Simulation summary

low-density amorphous InGaZnO₄ (5.24 g/cm³), O atom (bonded to 2 In and 1 Ga at 1.84 to 2.19 Å), quenched structure 8, no defects
functional: HSE06 on r2SCAN geometries
remark: such values missed their lab check; a learned potential made the glass
¹⁷O quadrupole coupling C_Q (eQV_zz/h): 4.70 MHz